When zirconium at the scandium position in cubic Sc2O3 (on the Sc site with 6 O neighbours at a mean 2.12 Å, net spin 1 μB at charge 0 and 0 μB at charge -1) is calculated with r2SCAN (remark: one charge is never the lowest (negative U); such barriers missed their lab check, and real ones can be far lower), the classical capture barrier from the configuration-coordinate curves (electron capture at charge 0) is 0.18 eV.
When sulfur at the nitrogen position neighboring a vacant aluminum site in wurtzite AlN (net spin 3 μB at charge +1 and 2 μB at charge 0) is calculated with r2SCAN (remark: the spin is unsure; from an extrapolated curve; such barriers missed their lab check, and real ones can be far lower), the classical capture barrier from the configuration-coordinate curves (hole capture at charge 0) is 0.06 eV.
We ran r2SCAN on Hg on In's site in bixbyite In2O3 [Ia-3] (on the In site with 6 O neighbours at a mean 2.19 Å, net spin 1 μB at charge 0 and 0 μB at charge -1) (remark: such barriers missed their lab check, and real ones can be far lower) and found that its classical capture barrier from the configuration-coordinate curves (electron capture at charge 0) is 0.01 eV and its Marcus capture barrier (electron capture at charge 0) is 0.01 eV.
We ran r2SCAN on indium at the hafnium position neighboring lutetium at the hafnium position in monoclinic HfO2 [P21/c] (net spin 1 μB at charge -1 and 0 μB at charge -2, in a metastable form at charge -2) (remark: one charge is never the lowest (negative U); the pair isn't bound at some charges; the host also self-traps holes; from an extrapolated curve; such barriers missed their lab check, and real ones can be far lower) and found that its classical capture barrier from the configuration-coordinate curves (hole capture at charge -2) is 0.01 eV and its Marcus capture barrier (hole capture at charge -2) is 0.02 eV.
When nitrogen at the oxygen position neighboring an interstitial hydrogen atom in wurtzite ZnO [P63mc] (net spin 1 μB at charge +1 and 0 μB at charge 0, in a metastable form at charge +1) is calculated with DD-r2SCAN (remark: the carrier changes its orbital on the way; one vibration describes it poorly; such barriers missed their lab check, and real ones can be far lower), the classical capture barrier from the configuration-coordinate curves (electron capture at charge +1) is 0.93 eV.
When lithium at the gallium position neighboring an interstitial beryllium atom in wurtzite GaN (net spin 1 μB at charge +1 and 0 μB at charge 0) is calculated with HISS (remark: it has rearranged away from the named sites; the same atoms are lower as another defect; such barriers missed their lab check, and real ones can be far lower), the classical capture barrier from the configuration-coordinate curves (electron capture at charge +1) is 2.22 eV, the Marcus capture barrier (electron capture at charge +1) is 2.22 eV, the classical capture barrier from the configuration-coordinate curves (hole capture at charge 0) is 0.01 eV and the Marcus capture barrier (hole capture at charge 0) is 0.01 eV.
We ran DD-r2SCAN on Fe on Ti's site in anatase TiO2 [I41/amd] (net spin 5 μB at charge -1 and 4 μB at charge -2) (remark: from an extrapolated curve; such barriers missed their lab check, and real ones can be far lower) and found that its classical capture barrier from the configuration-coordinate curves (electron capture at charge -1) is 0.11 eV and its Marcus capture barrier (electron capture at charge -1) is 0.12 eV.
When chromium at the silicon position in 3C-SiC (net spin 1 μB at charge +1 and 2 μB at charge 0) is calculated with r2SCAN (remark: such barriers missed their lab check, and real ones can be far lower), the classical capture barrier from the configuration-coordinate curves (electron capture at charge +1) is 1.43 eV, the Marcus capture barrier (electron capture at charge +1) is 1.64 eV, the classical capture barrier from the configuration-coordinate curves (hole capture at charge 0) is 0.04 eV and the Marcus capture barrier (hole capture at charge 0) is 0.04 eV.
We ran HSE06 on titanium at the silicon position in Si2N2O [Cmc21] (net spin 2 μB at charge -2 and 1 μB at charge -3, in a metastable form at charge -2) (remark: one charge is never the lowest (negative U); such barriers missed their lab check, and real ones can be far lower) and found that its classical capture barrier from the configuration-coordinate curves (electron capture at charge -2) is 0.39 eV, its Marcus capture barrier (electron capture at charge -2) is 0.50 eV and its Marcus capture barrier (hole capture at charge -3) is 1.58 eV.
When B on Si's site next to P on Si's site in α-quartz SiO2 [P3221] (net spin 1 μB at charge +1 and 0 μB at charge 0, in a metastable form at charge 0) is calculated with r2SCAN (remark: from an extrapolated curve; such barriers missed their lab check, and real ones can be far lower), the classical capture barrier from the configuration-coordinate curves (hole capture at charge 0) is 0.10 eV and the Marcus capture barrier (hole capture at charge 0) is 0.11 eV.
We ran HSE06 on substitutional selenium neighboring substitutional tellurium in c-Si (net spin 1 μB at charge +1 and 0 μB at charge 0) (remark: depends on the cell's size; from an extrapolated curve; such barriers missed their lab check, and real ones can be far lower) and found that its classical capture barrier from the configuration-coordinate curves (electron capture at charge +1) is 0.18 eV.
When a gallium self-interstitial in zinc-blende GaP (net spin 0 μB at charge +1 and 1 μB at charge 0) is calculated with r2SCAN (remark: one charge is never the lowest (negative U); one vibration describes it poorly; from an extrapolated curve; such barriers missed their lab check, and real ones can be far lower), the classical capture barrier from the configuration-coordinate curves (electron capture at charge +1) is 0.27 eV and the Marcus capture barrier (electron capture at charge +1) is 0.16 eV.
When cobalt at the tin position in rutile SnO2 (net spin 3 μB at charge 0 and 4 μB at charge -1, in a metastable form at charge 0) is calculated with HSE06 (remark: a lower electronic state was found; such barriers missed their lab check, and real ones can be far lower), the classical capture barrier from the configuration-coordinate curves (electron capture at charge 0) is 0.22 eV, the Marcus capture barrier (electron capture at charge 0) is 0.39 eV and the Marcus capture barrier (hole capture at charge -1) is 0.00 eV.
When osmium at the germanium position in argutite (GeO2) (net spin 3 μB at charge +1 and 2 μB at charge 0) is calculated with r2SCAN (remark: the spin is unsure; such barriers missed their lab check, and real ones can be far lower), the classical capture barrier from the configuration-coordinate curves (electron capture at charge +1) is 0.30 eV, the Marcus capture barrier (electron capture at charge +1) is 0.29 eV, the classical capture barrier from the configuration-coordinate curves (hole capture at charge 0) is 0.04 eV and the Marcus capture barrier (hole capture at charge 0) is 0.03 eV.
When technetium at the silicon position in β-Si3N4 [P63/m] (net spin 1 μB at charge -2 and 0 μB at charge -3, in a metastable form at charge -2) is calculated with HSE06 (remark: one charge is never the lowest (negative U); such barriers missed their lab check, and real ones can be far lower), the classical capture barrier from the configuration-coordinate curves (electron capture at charge -2) is 0.96 eV, the Marcus capture barrier (electron capture at charge -2) is 0.87 eV and the Marcus capture barrier (hole capture at charge -3) is 2.25 eV.
We ran DD-r2SCAN on cobalt at the yttrium position in bixbyite Y2O3 (on the Y site with 6 O neighbours at a mean 2.28 Å, net spin 3 μB at charge -1 and 2 μB at charge -2, in a metastable form at charge -1) (remark: a lower electronic state was found; a real capture probably passes through an excited state; one vibration describes it poorly; such barriers missed their lab check, and real ones can be far lower) and found that its classical capture barrier from the configuration-coordinate curves (electron capture at charge -1) is 0.15 eV and its Marcus capture barrier (electron capture at charge -1) is 0.09 eV.
When carbon at the lanthanum position in hexagonal La2O3 (net spin 3 μB at charge +4 and 2 μB at charge +3, in a metastable form at charge +3) is calculated with r2SCAN (remark: it has rearranged away from the named sites; the same atoms are lower as another defect; the spin is unsure; one charge would lose its carrier to a band; the host also self-traps holes; from an extrapolated curve; such barriers missed their lab check, and real ones can be far lower), the classical capture barrier from the configuration-coordinate curves (hole capture at charge +3) is 0.25 eV and the Marcus capture barrier (hole capture at charge +3) is 0.25 eV.
We ran HSE06 on rhenium at the magnesium position in MgO [Fm-3m] (net spin 1 μB at charge 0 and 0 μB at charge -1) (remark: the carrier changes its orbital on the way; such barriers missed their lab check, and real ones can be far lower) and found that its classical capture barrier from the configuration-coordinate curves (electron capture at charge 0) is 0.01 eV and its Marcus capture barrier (electron capture at charge 0) is 0.01 eV.
When lanthanum at the zirconium position in monoclinic ZrO2 [P21/c] (net spin 1 μB at charge 0 and 0 μB at charge -1) is calculated with HISS (remark: the same atoms are lower as another defect; the host also self-traps holes; such barriers missed their lab check, and real ones can be far lower), the classical capture barrier from the configuration-coordinate curves (hole capture at charge -1) is 0.01 eV and the Marcus capture barrier (hole capture at charge -1) is 0.02 eV.
When chromium at the zinc position in zinc-blende ZnS [F-43m] (net spin 4 μB at charge 0 and 5 μB at charge -1) is calculated with DD-r2SCAN (remark: the carrier changes its orbital on the way; such barriers missed their lab check, and real ones can be far lower), the classical capture barrier from the configuration-coordinate curves (electron capture at charge 0) is 0.44 eV and the Marcus capture barrier (electron capture at charge 0) is 0.49 eV.
When magnesium at the boron position in h-BN [P63/mmc] (net spin 1 μB at charge 0 and 0 μB at charge -1) is calculated with r2SCAN (remark: it has rearranged away from the named sites; from an extrapolated curve; such barriers missed their lab check, and real ones can be far lower), the classical capture barrier from the configuration-coordinate curves (hole capture at charge -1) is 1.30 eV.
When nitrogen at the oxygen position neighboring an interstitial hydrogen atom in beta-Ga2O3 (on the O site with 3 Ga neighbours at a mean 1.87 Å, net spin 1 μB at charge +1 and 0 μB at charge 0, in a metastable form at charge +1) is calculated with DD-r2SCAN (remark: one charge is never the lowest (negative U); such barriers missed their lab check, and real ones can be far lower), the classical capture barrier from the configuration-coordinate curves (electron capture at charge +1) is 1.12 eV.
We ran HISS on bismuth at the aluminum position in rhombohedral LaAlO3 [R-3c] (net spin 1 μB at charge +1 and 0 μB at charge 0) (remark: one charge is never the lowest (negative U); such barriers missed their lab check, and real ones can be far lower) and found that its classical capture barrier from the configuration-coordinate curves (electron capture at charge +1) is 0.86 eV, its Marcus capture barrier (electron capture at charge +1) is 0.35 eV, its classical capture barrier from the configuration-coordinate curves (hole capture at charge 0) is 1.19 eV and its Marcus capture barrier (hole capture at charge 0) is 0.80 eV.
We ran DD-r2SCAN on substitutional selenium in diamond (C) (net spin 1 μB at charge -1 and 0 μB at charge -2, in a metastable form at charge -1) (remark: such barriers missed their lab check, and real ones can be far lower) and found that its classical capture barrier from the configuration-coordinate curves (electron capture at charge -1) is 0.04 eV and its Marcus capture barrier (electron capture at charge -1) is 0.01 eV.
When an oxygen–zirconium divacancy in ordered Hf0.5Zr0.5O2 [Pc] (on the O site with 1 Hf + 2 Zr neighbours at a mean 2.11 Å, net spin 1 μB at charge +1 and 0 μB at charge 0, in a metastable form at charge +1) is calculated with HSE06 (remark: the carrier changes its orbital on the way; the host also self-traps holes; from an extrapolated curve; such barriers missed their lab check, and real ones can be far lower), the classical capture barrier from the configuration-coordinate curves (hole capture at charge 0) is 0.02 eV.
We ran HSE06 on N on O's site in α-Al2O3 [R-3c] (net spin 0 μB at charge +3 and 1 μB at charge +2) (remark: it has rearranged away from the named sites; a lower electronic state was found; from an extrapolated curve; such barriers missed their lab check, and real ones can be far lower) and found that its classical capture barrier from the configuration-coordinate curves (electron capture at charge +3) is 0.39 eV.
When an interstitial carbon atom in ZB GaAs (net spin 2 μB at charge 0 and 1 μB at charge -1) is calculated with HSE06 (remark: the spin is unsure; one vibration describes it poorly; such barriers missed their lab check, and real ones can be far lower), the classical capture barrier from the configuration-coordinate curves (electron capture at charge 0) is 0.02 eV and the Marcus capture barrier (electron capture at charge 0) is 0.01 eV.